Compound	Symmetry	Case	Theory	E(ε) − E(0) [meV atom⁻¹]	Mean in-plane stress σ_∥ (positive = tensile) [GPa]
VCr3Si4	R3	+1.6% biaxial strain in the (0001) plane	PET-OMat-S (machine-learned potential)	6.532	5.120
paramelaconite (Cu₄O₃)	-	+1.2% (001) biaxial strain	MACE-MPA-0 (machine-learned potential)	1.217	1.313